DFT results

Pt$_3$La$_2$Ca$_2$ (space group R-3m, no. 166) by r2SCAN => wavelength of the reflectance dip 610 nm, reflectance at the dip minimum 35 %
Cs2TlTeSe (space group P21/m) by r2SCAN+rVV10 => wavelength of the reflectance dip 690 nm, reflectance at the dip minimum 15 %
TaRh2Pt (space group P4/mmm) by r2SCAN => wavelength of the reflectance dip 740 nm, reflectance at the dip minimum 51 %
PtBaSi$_3$ (space group I4mm, no. 107) by r2SCAN => wavelength of the reflectance dip 530 nm, reflectance at the dip minimum 42 %